Computed values

According to r²SCAN, a (110)-oriented surface of BiRuO4 (bismuth ruthenium oxide) (C2/c) (O termination above Bi, from the bulk band edges) has an electron affinity χ of 5.12 eV. At the HSE06 level, an Al substitutional on Ge (Al_Ge) in Be2SnGeP4 (I-4) shows a (1-/0) acceptor level above the valence band of 0.04 eV and a (1-/0) acceptor level below the conduction band of 1.59 eV. According to r²SCAN, intermetallic ErZnTl (20-23) (P63/mmc) (Zn termination above Er) has a WF of 3.84 eV. According to r²SCAN with HSE06 band edges, Cu2GaBS4 (I-4) has a p-type doping limit above the VBM of -0.28 eV and an n-type doping limit below the CBM of 1.87 eV.